Calculated properties

HSE03 predicts that GaAl3B2AsP5 in Cm (remark: doubtful: it includes the strain energy of another functional's geometry) has an excess enthalpy over a mechanical mixture of Cm GaAl3B2P6 and Cm GaAl3B2As6 of -6.704 meV atom⁻¹. r²SCAN+rVV10 gives GaAl3B2As5P in Cm (remark: doubtful: it includes the strain energy of another functional's geometry) an excess enthalpy over a mechanical mixture of Cm GaAl3B2P6 and Cm GaAl3B2As6 of 19.68 meV atom⁻¹.